Formula  Symmetry  System  Theory  Remark  Isotropic ⁷³Ge hyperfine constant [MHz]  ⁷³Ge dipolar hyperfine constant T (A∥ = a_iso + 2T) [MHz]
zinc blende Si0.5Ge0.5  -  C_i center, an ordered alloy, charge -1, spin 1/2, about Cs symmetry, nucleus: Ge with 4 Si at 2.42 to 2.51 Å, 3.45 Å from the atom with the most spin  DD-PBE0 on HSE06 geometries  the isotropic part lacks core polarization  -36.0  0.75
rutile germania  -  V_Ge center, charge -3, spin 1/2, about C1 symmetry, nucleus: Ge with 6 O at 1.86 to 1.92 Å, 1.92 Å from the atom with the most spin  r2SCAN on HSE06 geometries  the isotropic part lacks core polarization  10.8  0.29
diamond-cubic Ge  Fd-3m  vacancy of Ge next to interstitial F, at the measured lattice, charge -2, spin 1/2, about C1 symmetry, nucleus: Ge with 4 Ge at 2.45 to 2.46 Å, 2.46 Å from the atom with the most spin  HSE06 hybrid DFT  probably depends on the cell's size; sensitive to the k-mesh; the isotropic part lacks core polarization  -11.9  -2.02